DFT results

Formula; Case; Theory; Remark; Mean length of the stretching bonds [Å]
bare Si(001) slab with the (2×1) reconstruction; band of the O-H stretch of OH bonded to Si (one mode per cell) at the reacting site after the step H2O(g) → OH* + H* (at the two atoms of one dimer (bare Si and bare Si)), 2.4 nm² cell; rev-vdW-DF2; the product may have lower forms; 0.973
α-cristobalite SiO₂(101) slab bearing 4.9 single silanols (≡Si-OH) per square nanometer of surface; "band of the C-C stretch of CH bonded to two C and Ru (mixed with the bend of CH bonded to two C and Ru; the lower in wavenumber of 2 such; 2 modes per cell) at the reacting site after the step O-H* + Ru(EtCp)(dmpd) → O-Ru(EtCp)* + Hdmpd (dmpd = 2,4-dimethylpentadienyl), 1.6 nm² cell"; rev-vdW-DF2; the product may have lower forms; 1.442